Calculated properties

RbK3Na2As2 (#156) | vdW-DF-cx | theoretical VBM–CBM gap: 0.3 eV
K3ScCl6 (#148), uniaxial [0001] strain of +1.6% | HSE12 | theoretical VBM–CBM gap: 6.4 eV
LuCuIn3 (I4mm) | WC | theoretical VBM–CBM gap: 0.0 eV
AlTiSiN (#186) | HISS | theoretical VBM–CBM gap: 0.0 eV
rock-salt ZnO (#225), (110) in-plane biaxial strain of +1.5% | DD-RSH-CAM | theoretical VBM–CBM gap: 3.5 eV [lab value: unstrained ZnO (wurtzite, P63mc): band gap = 3.4 eV (300 K)]
BaTiP2 (#166), same cell size and shape as BaZrP2 | vdW-DF-C09 | theoretical VBM–CBM gap: 0.0 eV
Rb2YSbTe4 (#10) | DFT (LDA) | theoretical VBM–CBM gap: 1.2 eV
CsIn5Bi2 (#156), same cell size and shape as CsNa5Bi2 | DFT-HSE06 | theoretical VBM–CBM gap: 0.0 eV
hexagonal K3As | DFT-HSE06 | theoretical VBM–CBM gap: 0.7 eV
Sr2Mg3Ga (#166) | DFT-HSE06 | theoretical VBM–CBM gap: 0.0 eV
HfV3P2 (#107), biaxially strained by +1.5% in the (110) plane, cell otherwise fixed | HISS | theoretical VBM–CBM gap: 0.0 eV
NbMnTe4 (#10), same cell size and shape as IrMnTe4 | DFT-HSE06 | theoretical VBM–CBM gap: 0.0 eV
Cu4Al3GaGe4 (#107) | DFT-HSE06 | theoretical VBM–CBM gap: 0.0 eV
YRhTe (F-43m) | B3LYP | theoretical VBM–CBM gap: 1.3 eV
HfO2 (#137), biaxially strained by +2.4% in the (100) plane, cell otherwise fixed | HISS | theoretical VBM–CBM gap: 7.1 eV [lab value: unstrained HfO2 (monoclinic, P21/c): band gap = 5.7 eV]
Y2LuAlO6 (#148) | r2SCAN+D3(BJ) | theoretical VBM–CBM gap: 4.8 eV